Simulation summary

cyclo-C(CO)CHCHCHCH_ads at the Ir(100) surface
functional: RPBE//rev-vdW-DF2
remark: the same calculation in rev-vdW-DF2 missed its lab check on binding energies
G_ads (harmonic), 10 Pa, 200 °C: -0.97 eV
G_ads (harmonic), 10 Pa, 300 °C: -0.67 eV
G_ads (harmonic), 10 Pa, 400 °C: -0.38 eV

single H trapped at an O vacancy in amorphous In–Sn–O with an In:Sn cation ratio of 5:1
functional: DD-PBE0
remark: a learned potential made the glass; not checked against measurements; in r2SCAN it would probably ionise first at most sites
standard deviation over sites of the lowest single-hop migration barrier for H moving between metal atoms, charge state +1: 0.55 eV

a-SiO2/a-InGaZnO4 stack (model 2), O atom (bonded to 1 H at 0.99 Å, 1 Zn at 1.98 Å and 1 In at 2.01 Å; bonded to the added H; 0.9 Å into the amorphous InGaZnO4 from the interface) at a Ga vacancy with added H (charge 0; 1.3 Å into the amorphous InGaZnO4 from the interface) in a stack
functional: r2SCAN ΔSCF on HSE06 geometries
remark: atoms' shifts narrowly missed their lab check; one small model of the interface; includes a wider rearrangement of the stack; atoms move off their sites
O 1s CLS vs. the same atom with the defect absent: 0.62 eV

OSiMe3- and OH-terminated amorphous SiO2 (2.1 and 2.1 per nm², respectively), O atom (in C5H10O2; bonded to C, and to Si of the surface) of reacted tBuCOOH (turned into C6H13O2 (with CH3 from the slab, on Si)), coverage 0.69 per nm²
functional: r2SCAN ΔSCF on r2SCAN+rVV10 geometries
remark: not checked against measurements; one small patch, and a learned potential made the glass; the surface is metastable, as it has a lower form; other products may be lower
core-level O 1s binding-energy shift (relative to O bonded to C in gaseous tBuCOOH): -1.49 eV
initial-state part of the O 1s shift (relative to O bonded to C in gaseous tBuCOOH): -0.37 eV
final-state (screening) part of the O 1s shift (relative to O bonded to C in gaseous tBuCOOH): -1.12 eV

bare amorphous InGaZnO4, band of the rock of CH3 bonded to Al (the 2nd highest in wavenumber of 4 such; one mode per cell) at the reacting site before the step AlMe2* → AlMe* + Me* (earlier: AlMe3 monomer dissociates at its bond to Me), 1.2 nm² cell
functional: r2SCAN+rVV10
remark: one small patch, and a learned potential made the glass
participation of the named motion in the band: 74 %

TaN [P-62m], K migration by the vacancy mechanism, on Ta's site, paired with a vacancy of Ta
functional: r2SCAN
remark: not checked against measurements; activation energies built on it missed their lab check
migration barrier within the (001) plane: 5.34 eV
upper bound on the barrier to 3D long-range migration, Em: 6.72 eV
highest saddle-point energy for solute jumps, relative to the most stable solute–vacancy pair: 1.81 eV

wurtzite-type ZnO with lithium substituted on 4.17% and boron on 4.17% of the cation sites, stress-free, one quasi-random Zn44Li2B2O48 cell, lowest unconstrained path found for polarization reversal in 48 formula units
functional: r2SCAN+rVV10
cell volume per cation at the saddle point: 23.04 Å3
c/a at the transition state: 1.605
calculated band gap (at the transition state): 1.30 eV

the reaction Al(CH3CH(CH2)CH3)(acac)* → Al(CH3CH(CH2)CH3)* + acac* on Al-terminated NiAl(100), acac: acetylacetonate
functional: r2SCAN+rVV10//rev-vdW-DF2
remark: this method puts whole depositions too far uphill
ΔrE for separately adsorbed species: 0.25 eV

bare Pd(111), surface Pd atom (bonded to H and 9 Pd; 0.1 Å above the adsorbate-free surface's top heavy atom; one of 2 alike) beside reacted SiHCl3 (split into Cl3Si (on Pd) and H (on Pd)), coverage 0.95 per nm²
functional: r2SCAN ΔSCF on r2SCAN+rVV10 geometries
remark: its lab check passed, but had no case like this; other products may be lower
Pd 3d5/2 BE (vs. EF, one-point calibration to experiment): 335.09 eV
ΔBE(Pd 3d5/2) vs. the substrate peak: 0.00 eV
Pd 3d5/2 initial-state shift vs. the substrate line: -0.29 eV
ΔBE_final(Pd 3d5/2) vs. substrate peak: 0.29 eV

wurtzite aluminium nitride, (Ca_Al + Ge_Al) complex, charge -1, spin 1/2, about C1 symmetry, nucleus: Ge with 4 N at 1.88 to 2.01 Å, part of the defect and with the most spin
functional: HSE06
remark: this charge is never the stable one; the isotropic part lacks core polarization
isotropic hyperfine coupling A_iso of the ⁷³Ge nucleus: -479 MHz
b(⁷³Ge) (hyperfine tensor with A∥ = a + 2b): -10.2 MHz

interstitial-type O defect near the boundary of non-crystalline Al2O3 on non-crystalline InGa3Zn2O8, 2.9 Å into the amorphous Al2O3 from interface 2, bonded to 4 Al at charge +2, bonded to 3 Al at charge -2
functional: HSE06
remark: one site in one model; a metastable level; the defect moves or rebonds away from this site; its depth differs with its charge; this method missed its lab check
thermodynamic transition level ε(0/-1) relative to the valence band maximum of amorphous InGa3Zn2O8: 2.09 eV
thermodynamic transition level (0/-1), energy below the conduction band minimum of amorphous InGa3Zn2O8: 0.77 eV

H interstitial in amorphous In-Ga-Sn-O (In:Ga:Sn = 1:1:1), charge -1, with H bonded to Ga at 1.71 Å, Sn at 1.83 Å, and 2.33 Å from the nearest O
functional: r2SCAN
remark: a learned potential made the glass; this method's wavenumbers just missed their lab check
largest harmonic wavenumber of the hydrogen vibrations: 1813 cm^-1
Bader charge of the hydrogen atom: -0.46 e

zinc-blende Ge0.5Si0.5, point defect Ag_Ge, ordered model, charge -1
functional: HSE06 (partly with r2SCAN force constants) + T-matrix
remark: not checked against measurements; rough, as its electronic state depends on the k-points; the real, disordered material conducts heat much less well; the force constants are rough
ν_res, lowest resonant scattering frequency of phonons, sharp or broad, from phase shifts: 1.7 THz

silver interstitial in hydrogenated SiCN glass, 21 at.% hydrogen, charge +1, mean over cells' lowest sites
functional: r2SCAN
remark: this method missed its lab check; the glass is a bond-switching model; the guest binds to a flaw of the glass in some cells
first-neighbour distance of the Ag atom: 1.96 angstrom

pyridine adsorbed on bare tetragonal SrTiO3(001), TiO2-ended, coverage 0.83 per nm², intact
functional: ωB97M-V//r2SCAN+rVV10
remark: the real surface's reconstruction is left out
adsorption energy, defined as E(adsorbate/surface) − E(surface) − E(free adsorbate): -1.45 eV

HfZrO4 [Pc], La on Hf's site next to a vacancy of O, polar orthorhombic phase, Hf and Zr in alternate (001) planes, charge 0, spin 1/2, on the O site with 2 Hf and 1 Zr at a mean 2.11 Å, about C1 symmetry, nucleus: Hf with 6 O at 2.03 to 2.22 Å, 3.6 Å from the atom with the most spin
functional: r2SCAN on HSE06 geometries
remark: the isotropic part lacks core polarization
isotropic hyperfine coupling constant of ¹⁷⁷Hf: 53.7 MHz
¹⁷⁷Hf anisotropic hyperfine parameter b (A∥ = a + 2b): 7.99 MHz